Simulation summary

## free-standing (011) slab of polar orthorhombic (Pca21) HfO2 with 12 cation layers, polar axis [001], adsorbed species: OH⁻ (positive face) and H⁺ (negative face), 1 each per 37 Å²
r2SCAN+rVV10 results
remark: not checked against measurements; sensitive to the arrangement of H; the k-mesh can miss a band edge
ionization potential of the positively poled surface: 6.97 eV
IE of the P⁻ face: 5.48 eV
EA of the positively polarized surface: 3.06 eV
electron affinity (EA) on the face with negative polarisation charge: 1.57 eV
calculated band gap (counting any surface states): 3.91 eV

## free-standing (001) slab of polar orthorhombic (Pca21) Hf0.5Zr0.5O2 with 8 cation layers, adsorbed OH⁻/H⁺ pairs at 1 per 26 Å² (anion on the positive face, cation on the negative), alternately stacked Hf and Zr planes, polar direction parallel to c
one-shot HSE06 on r2SCAN+rVV10 orbitals and geometries results
remark: this method missed its lab check; sensitive to the arrangement of H; the k-mesh can miss a band edge
IP (bulk VBM, P⁺ surface): 7.66 eV
ionization energy from the bulk VBM at the negative polar surface: 7.37 eV

## slab model of the tetragonal ZrO2 (001) surface (P42/nmc, free-standing, 6 cation layers), top and bottom surfaces each with 2 additional O bonded as peroxide per 26 Å² in-plane cell, indices in the 3.6 × 3.6 × 5.2 Å basis
HSE06 on r2SCAN+rVV10 geometries results
remark: this method missed its lab check; the k-mesh can miss a band edge
bulk-referenced ionization potential (average of the two surfaces): 9.13 eV